{"compound": "Sn2CoZnS4", "space_group": "P4/mmm", "method": "optB86b-vdW", "remark": "doubtful", "largest spin moment on one atom [μB]": 1.315}